Calculated properties

1. bare W(110) slab, reaction SiH3(NiPr2) → SiH2(NiPr2)* + H* (SiH3(NiPr2) = (diisopropylamino)silane) at a full inhibitor layer of (dimethylamino)trimethylsilane (bound by SiMe3(NMe2) → SiC5H14N* + ½ H2; 2.0 per nm²), lateral cell area: 1.48 nm²: rev-vdW-DF2//r2SCAN+rVV10 (remark: not checked against measurements; other bonds change too; the inhibitors move aside, over an unknown barrier) reaction energy from the separated reactants to the adsorbed products -2.33 eV
2. baddeleyite-type HfO2, substitutional yttrium impurity at the hafnium site adjacent to a substitutional nitrogen impurity at the oxygen site (Y_Hf–N_O), charge +4, at a 3-fold site of O, C1 symmetry, local vibrational mode: the 3rd highest of 3: HSE06 at r2SCAN's lattice (remark: its lab check passed, but had no case like this) harm. freq. 935 cm⁻¹
3. bare Cu(111) slab, reaction Hf(NEtMe)4 → Hf(NEtMe)3* + NEtMe* (Hf(NEtMe)4 = tetrakis(ethylmethylamido)hafnium) at a full inhibitor layer of pyridine (bound by pyridine → C5H4N* + ½ H2; 4.7 per nm²), less one molecule per cell,, lateral cell area: 1.48 nm²: optB88-vdW//r2SCAN+rVV10 (remark: not checked against measurements; from a constrained structure, not a true saddle) transition-state level, with the zero of energy at the separated reactants 1.79 eV, activation barrier from the adsorbed state 3.10 eV, transition-state energy difference between the inhibited and uninhibited surfaces (inhibited − uninhibited, each at its best site) 2.89 eV
4. (101) face of alpha-cristobalite SiO2 carrying 4.9 hydroxyls per square nanometre as single silanols, surface O atom (bonded to H and Si, and to Zn of the adsorbate; donating an H bond to O; level with the adsorbate-free surface's top heavy atom; one of 2 alike) beside intact adsorbed ZnCl2, surface concentration Γ = 0.61 nm⁻²: r2SCAN ΔSCF on r2SCAN+rVV10 geometries (remark: its lab check passed, but had no case like this) BE(O 1s) relative to E_vac of the surface prior to adsorption (single-line experimental calibration) 539.22 eV, O 1s chemical shift referenced to the substrate's own O 1s line 1.25 eV, ΔBE_initial(O 1s) vs. substrate peak 1.05 eV, O 1s core-level shift from the substrate line (final-state part only) 0.20 eV
5. NMe3 adsorbed on bare β-Mo2N(001), non-dissociative adsorption, θ = 0.69 nm⁻²: vdW-DF2 (remark: the same calculation in r2SCAN+rVV10 missed its lab check; the surface is metastable, as it has a lower form) binding energy to the surface (negative if bound) -1.10 eV
6. bare TiSi2 (001) substrate (C54 phase), F atom (in F4W; bonded to W; one of 2 alike) of reacted WF6 (split into F4W (on Si and Ti), F (on Si and Ti) and F (on Ti)), surface concentration Γ = 0.64 nm⁻²: RPBE ΔSCF on r2SCAN+rVV10 geometries (remark: not checked against measurements; the thin slab distorts; the surface is metastable, as it has a lower form; other products may be lower) F 1s binding energy plus the adsorbate-free surface's work function minus the 1s binding energy of F bonded to W in gaseous WF6 -4.96 eV
7. monoclinic InGaZnO4 (P2/m), interstitial nitrogen (N_i), ordered-cation model, ground-state structure for each q: r2SCAN (remark: the supercell may bias an open shell's anisotropy; not checked against measurements) slope of the defect formation energy versus biaxial strain in the (001) plane (tensile positive) for charge state 0 -26 meV/%, ∂E_form/∂ε for [100] uniaxial loading with free lateral relaxation, tensile strain positive, charge 0 -28 meV/%
8. F-covered Nb(110) (0.8 F atoms per nm² on the terrace), etch step *Nb + *F → NbF(g) (the Nb is an adatom, and takes F from the terrace), lateral cell area of 1.23 nm²: RPBE//r2SCAN+rVV10 (remark: not checked against measurements; a higher saddle may lie on the way; its electronic state is in doubt) Ea 0.51 eV, reverse reaction barrier with the products still adsorbed 0.08 eV
9. sulfur at the (11-23)[1-100] symmetric tilt grain boundary in hcp ruthenium, one impurity atom per 0.83 nm²: PBEsol (remark: only its sign in r2SCAN was checked against measurements) Rice-Wang change in cleavage work per impurity atom (negative when embrittling), impurity left in place on cleavage -2.44 eV
10. silylation channel of the gas-phase RhCl(CO)2 + SiHCl3 reaction leading to Rh(SiCl3)(CO)2 + HCl: PW6B95-D3(BJ)//ωB97X-D3(BJ) (remark: not checked against measurements) enthalpy of reaction at 298 K 5.8 kJ/mol
11. otherwise H-covered Ge(001)-2×1, with its top layer of Si, band of the Si-H stretch of SiH2 bonded to two Ge (the lower in wavenumber of 2 such; one mode per cell) at the reacting site before the step Cl* + H* → HCl(g) (with both atoms from the first of two neighbouring top atoms that aren't dimerised (SiH-Cl and SiH-H); each site atom also has an outer H), lateral cell size 2.6 nm²: PBEsol (remark: not checked against measurements) infrared band strength per cell for out-of-plane polarisation 4.2 km/mol
12. interstitial magnesium impurity in amorphous hydrogenated silicon-rich nitride (SiN:H, 13% H), EF = Eg/2 above the VBM: r2SCAN+rVV10 on r2SCAN geometries (remark: not checked against measurements; the glass is a bond-switching model; no lower charge was tried) preferred charge state 0.00 e
13. cubic In2O3, interstitial fluorine (F_i), charge 0, spin 1/2, about C1 symmetry, nucleus: In with 6 O at 2.10 to 2.23 Å, 2.11 Å from the atom with the most spin: PBEsol on HSE06 geometries indium-115 quadrupole coupling constant eQV_zz/h 140 MHz, Voronoi spin population of the atom -0.003 electrons
14. a-InGaZnO (In:Ga:Zn = 5:1:6), O atom (bonded to 1 In, 1 Ga and 2 Zn; 3.45 Å from the defect) at interstitial H (charge +1; as a hydroxyl; nearest metals Zn at 2.6 Å, Ga at 2.7 Å, Zn at 2.8 Å, Zn at 2.8 Å and In at 2.9 Å): r2SCAN (remark: such values missed their lab check; a learned potential made the glass) ¹⁷O quadrupole coupling constant (C_Q) -2.00 MHz, quadrupolar asymmetry 0.81
15. the gas-phase reaction Ru(nacnac)3 → Ru(nacnac)2 + nacnac, nacnac: N,N'-dimethyl-2,4-pentanediiminato: PBE0-D3(BJ) (remark: not checked against measurements; a ground state's spin is unsure) bond-breaking enthalpy at 298 K 303.8 kJ/mol, entropy change of the reaction at 298 K and 1 bar 261 J/(mol K)
16. AlOF⁻ + F dissociation channel of electron attachment to an isolated AlOF2 molecule: PBE0-D3(BJ)//ωB97X-D3(BJ) (remark: not checked against measurements) thermodynamic threshold energy at 0 K 3.24 eV